DFT results

Co<sub>2</sub>Ag<sub>3</sub>Al<sub>2</sub> (C2/m), ε<sub>biax</sub> = -2.4% in the (001) plane; EAM (force field); E<sub>strained</sub> − E<sub>unstrained</sub>: 9.014 meV atom⁻¹; average in-plane stress (tensile positive): -4.026 GPa